{"compound": "Co₂Fe₃", "system": "(0001) thin film, approximately 8 Å thick, {111} in cubic notation, with nickel replacing the outermost cobalt", "method": "GGA-PBE", "electron work function [eV]": 4.37}